InP$_2$Tl (R3m, no. 160), -1% biaxial strain in the (11-20) plane by PBE -> lattice parameter a 4.244 Å, length of lattice vector c 20.69 Å, density 5.834 g/cm³, mean nearest-neighbour (NN) spacing 2.582 Å, shortest bond length from P to its first coordination sphere 2.567 Å, maximum distance from P to its first-shell neighbors 2.629 Å